BCl3 on low-cristobalite SiO2(101) with OSiMe3 and OH densities of 2.4 and 2.4 per nm², respectively, coverage 0.61 per nm², reacted: split into BCH3Cl2 (with CH3 from the surface, unbound) and Cl (on Si), 1 B-Cl bond opened by r2SCAN+rVV10 (remark: not checked against measurements; one of several forms of this termination; other products may be lower) → reactive adsorption energy relative to the gas-phase molecule (negative = exothermic) -0.99 eV
acid-hydrolytic rupture of the Si–N linkage of Si(NH2)(OH)2-NH2 (a molecular model of silicon nitride) by H3O⁺ in aqueous media, 3 additional explicit waters, etchant concentration 1 mol/L, associative mechanism, alternative to the lowest-energy path located by LC-ωPBE-D3(BJ)/SMD//B3LYP-D4 (remark: this method missed its lab check; ωB97M-V's Si-N barriers are far below those from measured etch rates) → ΔG‡ at 25 °C (maximum rise in G from the reactants or any prior minimum) 35.9 kJ mol⁻¹
amorphous HfO2 with 6.7 OH/nm², SiH4 adsorbed, 1.19 nm² slab cell, gas phase at 10 Pa by transition-state theory on HSE06-D3(BJ)//r2SCAN+rVV10 (remark: not checked against measurements; one patch of a glass that a learned potential made) → log10(θ) at adsorption-desorption equilibrium for the intact molecule, 250 °C, reactions ignored -5.9
H-free amorphous silicon oxycarbide with 9 at.% C (Si42C10O64 model), reaction Si-O + H2 → Si-H + H-O of one molecule with one Si-O bond, at one 1.68 Å bond picked for a low product, with the attacked Si bonded to 3 O and 1 C, and the leaving O to 2 Si at an angle of 125° to the bond, with the molecule beside it, before it reacts by r2SCAN+rVV10 (remark: the glass is a bond-switching model) → Bader charge on Si at the site of attack 3.14 e, net atomic charge of the leaving O from Bader analysis -1.62 e, Bader charge on the attacking H atom of the molecule 0.00 e, transferred-H Bader charge 0.00 e